DFT results

According to WC, the (11-20) surface of AlInO3 [R3c] (7.7 Å film) (remark: doubtful: it includes the strain energy of another functional's geometry) has a surface energy per unit area of 1.49 J m⁻².